[r²SCAN] cobalt impurity at the CSL Σ3 (111)[11̄0] symmetric tilt boundary in face-centred cubic copper, area per solute atom of 0.66 nm² (remark: not checked against measurements): ΔE_seg,FS from substitutional bulk Cu, minimum-energy site on either fracture surface, negative if bound = 0.01 eV